| Crystal | Symmetry | Method | N(E) within ~0.4 eV of E_F [states/eV per atom] |
|---|---|---|---|
| Sc4Pt2CuCd | C2/m | r2SCAN+SOC | 0.576 |